With rev-vdW-DF2, we obtain for Nb substituting for one Cu atom at a depth of 2.5 Å in Cu(110) a height h of Nb above the top atoms of the bare surface of -2.37 Å, a shift of Nb from its lattice site of 0.10 Å, a d_min(Nb–Cu) of 2.52 Å, a Bader charge of the niobium atom of 0.99 e and a maximal displacement magnitude among host atoms of 0.15 Å.
With rev-vdW-DF2, we obtain for the Nb_Al defect 2.2 Å beneath the Al/Rh-terminated (110) surface of RhAl a height h of Nb above the top atoms of the bare surface of -2.06 Å, a shift of Nb from its lattice site of 0.13 Å, a d_min(Nb–Rh) of 2.50 Å, a d_min(Nb–Al) of 3.01 Å, a Bader charge of the niobium atom of 1.34 e and a maximal displacement magnitude among host atoms of 0.11 Å.